{"formula": "MgScZr", "sg": "I4mm, no. 107", "xc": "HSE06 hybrid DFT", "average DOS within approximately ±0.2 eV of the Fermi level [states/eV per atom]": 0.426, "mean magnitude of the group velocity on the Fermi surface [10⁵ m/s]": 4.440}
{"formula": "Zr3S3Se2Te", "sg": "P3m1, no. 156", "xc": "r²SCAN+D3(BJ)", "average DOS within approximately ±0.2 eV of the Fermi level [states/eV per atom]": 0.187}
{"formula": "BaCuSO", "sg": "Pmmm, no. 47", "case": "uniaxial [001] strain of -1.5%", "xc": "GGA-PBEsol", "average DOS within approximately ±0.2 eV of the Fermi level [states/eV per atom]": 0.385, "mean magnitude of the group velocity on the Fermi surface [10⁵ m/s]": 4.561}
{"formula": "RuPtP", "sg": "F-43m, no. 216", "case": "under biaxial strain of -1% in the (110) plane", "xc": "GGA-PBEsol", "average DOS within approximately ±0.2 eV of the Fermi level [states/eV per atom]": 0.336, "mean magnitude of the group velocity on the Fermi surface [10⁵ m/s]": 8.572, "elastic strain energy [meV per atom]": 3.637, "avg. in-plane stress (+ = tension) [GPa]": -4.004}